Computed values

According to r2SCAN+D3(BJ), Mg_In in Sc₃Zn₂In [P4/mmm] (25% Mg-doped) has a density of states within about 0.4 eV of the Fermi energy of 0.686 states/eV per atom.
According to r2SCAN+D3(BJ), Bi₄S₂TeSeCl₄ [Cm] has a harmonic mean of the directional hole effective masses of 1.285 m₀ and an alloy formation enthalpy from the P3m1 parent compounds Bi₂STeCl₂ and Bi₂SSeCl₂ of 0.933 meV/atom.
At the N12 level, Ca₃Zn₂Ga [P4/mmm] (remark: doubtful: it includes the strain energy of another functional's geometry) shows a formation enthalpy of -0.22 eV/atom.
According to HSE06, Mo substituting for V (site 1 of 2) in Zr3V3C [Fd-3m] (1 in 12) has a density of states within about 0.4 eV of the Fermi energy of 0.842 states/eV per atom.